{"formula": "AuLiPd6Pt4", "sg": "I4/mmm, No. 139", "xc": "vdW-DF", "remark": "doubtful: it includes the strain energy of another functional's geometry", "heat of formation [eV/atom]": -0.1}
{"formula": "TiAlSb", "sg": "P4/nmm", "xc": "DFT-PBEsol", "heat of formation [eV/atom]": -0.3}